Computed values

crystal  space group  system  functional  remark  result  experiment
KTiS$_2$  R-3m  -  DFT (PBEsol)  -  density of states within about 0.2 eV of the Fermi energy 0.676 states/eV per atom; avg. Fermi velocity v$_F$ 2.908 10⁵ m/s; maximum atom-resolved spin moment 0.000 Bohr magnetons  -
TiVN$_2$  R-3m  -  DFT (PBEsol)  -  density of states within about 0.2 eV of the Fermi energy 0.535 states/eV per atom; avg. Fermi velocity v$_F$ 4.811 10⁵ m/s  -
TaSiGe$_2$  P3m1  -  DFT (PBEsol)  -  density of states within about 0.2 eV of the Fermi energy 0.706 states/eV per atom; avg. Fermi velocity v$_F$ 2.513 10⁵ m/s  -
FeO6SnSr2  Fm-3m  -  DFT (r2SCAN)  doubtful  density of states within about 0.2 eV of the Fermi energy 0.137 states/eV per atom; spin polarisation in the vicinity of the Fermi level 100 %; maximum atom-resolved spin moment 3.481 Bohr magnetons  -
TaAg$_3$  Pm-3m  -  DFT (PBE)  -  density of states within about 0.2 eV of the Fermi energy 1.857 states/eV per atom; avg. Fermi velocity v$_F$ 2.151 10⁵ m/s; stiffness matrix element C11 122.2 GPa; stiffness matrix element C12 121.9 GPa; stiffness matrix element C44 47.95 GPa  -
LaNi$_2$Si$_2$  I4/mmm  -  DFT (PBE)  -  density of states within about 0.2 eV of the Fermi energy 0.761 states/eV per atom; Drude plasma energy ħω_p averaged over directions 4.519 eV; ω$_p$ (basal plane) 4.132 eV; ω$_p$ ∥ c 5.207 eV; directionally averaged resistivity–mean free path product 11.50 10⁻¹⁶ Ω m²; in-plane ρ$_0$ × λ (⊥ c) 12.68 10⁻¹⁶ Ω m²  -
GeMoTe$_3$  -  free-standing 2D crystal  DFT (PBE)  not the ground state; doubtful: a missing or small moment may come from starting with too little spin, or none  density of states within about 0.2 eV of the Fermi energy 1.131 states/eV per atom; spin polarisation in the vicinity of the Fermi level 13.09 %; maximum atom-resolved spin moment 0.085 Bohr magnetons  -
Lu2In3Ga3  Pmm2  -  DFT (LDA)  doubtful  density of states within about 0.2 eV of the Fermi energy 0.385 states/eV per atom  -
Ag$_5$CuSn$_2$  Pm  -  DFT (r2SCAN)  -  density of states within about 0.2 eV of the Fermi energy 0.246 states/eV per atom  -
HfTaTi$_2$Si$_4$  Pmmm  -  DFT (PBEsol)  -  density of states within about 0.2 eV of the Fermi energy 0.562 states/eV per atom  -
Ti$_4$Co$_5$Pt  P4/mmm  -  r²SCAN+rVV10  -  density of states within about 0.2 eV of the Fermi energy 0.936 states/eV per atom  -
CuBiO$_2$  P4mm  -  PBE+D4+U  -  density of states within about 0.2 eV of the Fermi energy 0.150 states/eV per atom; avg. Fermi velocity v$_F$ 4.926 10⁵ m/s  -
MnFe$_2$  Cmmm  ε$_{biax}$ = +1% in the (001) plane  DFT (LDA)  -  density of states within about 0.2 eV of the Fermi energy 1.352 states/eV per atom; spin polarisation in the vicinity of the Fermi level 47.20 %; maximum atom-resolved spin moment 2.197 Bohr magnetons  -
TaNb$_4$N$_5$  R-3m  -  DFT (PBE)  -  density of states within about 0.2 eV of the Fermi energy 0.458 states/eV per atom  -
FeCo$_2$Ni  P2/m  -  DFT (PBEsol)  -  density of states within about 0.2 eV of the Fermi energy 0.878 states/eV per atom; avg. Fermi velocity v$_F$ 2.984 10⁵ m/s; spin polarisation in the vicinity of the Fermi level -59.67 %; maximum atom-resolved spin moment 2.527 Bohr magnetons; Drude plasma energy ħω_p averaged over directions 6.049 eV; directionally averaged resistivity–mean free path product 7.102 10⁻¹⁶ Ω m²  -
Pd$_4$Se  P-42$_1$c  ε$_{biax}$ = -1% in the (001) plane  DFT (PBE)  -  density of states within about 0.2 eV of the Fermi energy 0.469 states/eV per atom  -
VMoN2  P63/mmc  -  DFT (PBE)  -  density of states within about 0.2 eV of the Fermi energy 0.299 states/eV per atom  -
MnRu$_3$  P4/mmm  -  DFT (PBEsol)  doubtful  density of states within about 0.2 eV of the Fermi energy 1.286 states/eV per atom; avg. Fermi velocity v$_F$ 4.338 10⁵ m/s  -
ZrTiSi$_2$  Pmc2$_1$  -  PW91  -  density of states within about 0.2 eV of the Fermi energy 0.308 states/eV per atom  -
FeRu  P4/mmm  +1% strain applied along the [100] axis  PBE+D2  doubtful  density of states within about 0.2 eV of the Fermi energy 1.334 states/eV per atom; avg. Fermi velocity v$_F$ 4.476 10⁵ m/s; strain energy 1.724 meV/atom; uniaxial stress (+ tensile, − compressive) 4.801 GPa  -
TaNb$_3$N$_4$  P3m1  -  DFT (PBE)  -  density of states within about 0.2 eV of the Fermi energy 0.279 states/eV per atom  -
ReRu  P3m1  ε$_{biax}$ = +1.5% in the (0001) plane  DFT (PBEsol)  -  density of states within about 0.2 eV of the Fermi energy 0.759 states/eV per atom; strain energy 13.50 meV/atom; average in-plane stress (σ$_{xx}$ + σ$_{yy}$)/2 (tensile > 0) 10.24 GPa  -
Ti$_2$MnFe  P4/mmm  -  RPBE  -  density of states within about 0.2 eV of the Fermi energy 0.602 states/eV per atom; avg. Fermi velocity v$_F$ 3.927 10⁵ m/s; spin polarisation in the vicinity of the Fermi level -54.40 %; maximum atom-resolved spin moment 0.901 Bohr magnetons  -
Ta3Ru3P2  Pm  -  DFT (LDA)  -  density of states within about 0.2 eV of the Fermi energy 0.408 states/eV per atom  -
TiPd4AuZn2  R-3m  -  DFT (PBEsol)  -  density of states within about 0.2 eV of the Fermi energy 0.604 states/eV per atom  -
Ni$_2$GeSi  P2$_1$/m  -  SCAN  -  density of states within about 0.2 eV of the Fermi energy 0.248 states/eV per atom  -
LiCdH$_2$  P4/mmm  under an applied pressure of 2.5 GPa  vdW-DF-cx  -  density of states within about 0.2 eV of the Fermi energy 0.170 states/eV per atom; avg. Fermi velocity v$_F$ 9.144 10⁵ m/s  -
HfB$_2$  P6/mmm  cell parameters taken from NbB$_2$  PW91  -  density of states within about 0.2 eV of the Fermi energy 0.100 states/eV per atom  -
CoRu$_2$  P-3m1  cell parameters taken from CoAl$_2$  DFT (PBE)  -  density of states within about 0.2 eV of the Fermi energy 1.525 states/eV per atom; avg. Fermi velocity v$_F$ 3.467 10⁵ m/s; spin polarisation in the vicinity of the Fermi level -15.28 %; maximum atom-resolved spin moment 1.535 Bohr magnetons  -
rock-salt VC  Fm-3m  -  DFT (r2SCAN)  -  density of states within about 0.2 eV of the Fermi energy 0.543 states/eV per atom; avg. Fermi velocity v$_F$ 4.879 10⁵ m/s; arithmetic mean of the Voigt and Reuss shear moduli 228.7 GPa; polycrystalline Young's modulus (Hill) 554.8 GPa; stiffness matrix element C11 665.4 GPa; stiffness matrix element C12 150.0 GPa  shear modulus 157 GPa (298 K), Young's modulus 434 GPa (ceramic, 298 K, self-bonded sintered compact)
TaWGeSi$_3$  Amm2  -  DFT (r2SCAN)  -  density of states within about 0.2 eV of the Fermi energy 0.228 states/eV per atom  -
CoCuIn  P3m1  -  DFT (LDA)  -  density of states within about 0.2 eV of the Fermi energy 0.733 states/eV per atom  -